According to r2SCAN+D3(BJ), As at the Ge position (site 3 of 3) in triclinic CaGe<sub>2</sub>O<sub>5</sub> (1 in every 8 substituted) has a total magnetic moment per cell of 1 Bohr magnetons and a highest spin moment of any atom of 0.264 Bohr magnetons. At the r2SCAN+rVV10 level, Pb substituting for Al in CrAlF6 (space group R-3) (1 in 4) shows a total magnetic moment per cell of 11 Bohr magnetons and a highest spin moment of any atom of 2.546 Bohr magnetons. According to r2SCAN+rVV10, a neutral native H interstitial in PH<sub>4</sub>Br (phosphonium bromide) (space group #129) (48-atom host supercell) has a total magnetic moment per cell of 1 Bohr magnetons. According to LDA, Sb at the Se position in CdHg<sub>2</sub>S<sub>2</sub>Se (space group #5) (1 in every 4 substituted) (remark: doubtful) has a total magnetic moment per cell of 0.000 Bohr magnetons and a highest spin moment of any atom of 0.000 Bohr magnetons.